DFT-HSE06 run on LuRhH6 [R-3m], on the lattice of LaRhH6 finished: computed direct band gap = 3.171 eV
DFT-HSE06 run on AlSb [F-43m], +2% biaxial strain in the (111) plane finished: computed direct band gap = 1.758 eV; vs experimental value: unstrained AlSb (zincblende, F-43m): smallest direct gap = 2.22 eV (298 K, electroreflectance)